{"formula": "BaSrAsI", "sg": "R3m", "case": "-1.6% biaxial strain in the (11-20) plane", "xc": "GGA-PBEsol", "remark": "without LO-TO splitting", "highest Γ-point phonon frequency [cm-1]": 151}